Simulation summary

Within HSE06 on r²SCAN+rVV10 geometries, HfO2 in the centrosymmetric orthorhombic Pbcn structure with niobium substituting for 6.25% of the cations and nitrogen for 3.12% of the anions (cell and ions relaxed to zero stress, single Hf30Nb2O62N2 SQS cell) (remark: not checked against measurements) is found to have an energy relative to the polar Pca21 phase of -16.1 meV per formula unit.
Within PBEsol, Y-doped monoclinic ZrO2 (P21/c) with Y on 18.8% of cation sites and charge-compensating vacancies on 4.69% of O sites (cell and ions relaxed to zero stress, single Zr26Y6O61 SQS cell) (remark: not checked against measurements; the polar phase is strongly distorted; a more distorted form of the stress-free polar phase is lower) is found to have an energy relative to the polar Pca21 phase of -21.8 meV per formula unit.
Within PBEsol, monoclinic (P21/c) Hf0.25Zr0.75O2 with uncompensated vacancies on 4.69% of the O sites (stress-free, one quasi-random Zr24Hf8O61 cell) (remark: not checked against measurements) is found to have an energy relative to the polar Pca21 phase of -42.9 meV per formula unit.
dual cation-doped m-Hf0.5Zr0.5O2 (P21/c) with La on 12.5% and Si on 6.25% of cation sites and charge-compensating vacancies on 3.12% of O sites (cell and ions relaxed to zero stress, single Hf13Zr13La4Si2O62 SQS cell) was studied in r²SCAN+rVV10 (remark: not checked against measurements), where its energy relative to the polar Pca21 phase equals 21.1 meV per formula unit.
Within LDA, HfO2 + 3.12 at.% Mn (cation basis), orthorhombic Pbca, antipolar, with 1.56% of O sites empty to balance the dopant charge (cell and ions relaxed to zero stress, single Hf31MnO63 SQS cell) (remark: not checked against measurements) is found to have an energy relative to the polar Pca21 phase of -15.0 meV per formula unit.
tetragonal (P42/nmc) HfO2 co-doped with 12.5 at.% Y and 12.5 at.% Ta (cation basis) (cell and ions relaxed to zero stress, single Hf24Y4Ta4O64 SQS cell) was studied in r²SCAN+rVV10 (remark: this method missed its lab check), where its energy relative to the polar Pca21 phase equals 20.2 meV per formula unit.
Within PBEsol, Hf0.5Zr0.5O2 + 3.12 at.% Gd + 3.12 at.% Ta (cation basis), orthorhombic Pbca, antipolar (cell and ions relaxed to zero stress, single Hf15Zr15GdTaO64 SQS cell) (remark: not checked against measurements) is found to have an energy relative to the polar Pca21 phase of -14.2 meV per formula unit.
Within HSE06 on r²SCAN+rVV10 geometries, ZrO2:Al,Ta (6.25 and 6.25 cat%, respectively) in the monoclinic P21/c phase (cell and ions relaxed to zero stress, single Zr28Al2Ta2O64 SQS cell) (remark: not checked against measurements) is found to have an energy relative to the polar Pca21 phase of -62.7 meV per formula unit.